| Formula | Symmetry | Case | Functional | Remark | Elastic strain energy per atom under a tensile strain of 12.5% [meV atom⁻¹] | Elastic strain energy per atom under a tensile strain of 15% [meV atom⁻¹] | Elastic strain energy per atom under a tensile strain of 17.5% [meV atom⁻¹] | Elastic strain energy per atom under a tensile strain of 20% [meV atom⁻¹] | Elastic strain energy per atom under a tensile strain of 21.2% [meV atom⁻¹] | Elastic strain energy per atom under a tensile strain of 22.5% [meV atom⁻¹] |
|---|---|---|---|---|---|---|---|---|---|---|
| Ga₂O₃ | R3̄c, #167 | corundum phase, under uniaxial tensile stress in the [0001] direction | r2SCAN meta-GGA | past the first instability in r2SCAN | 137.8 | 195.3 | 260.6 | 330.6 | 365.9 | 399.4 |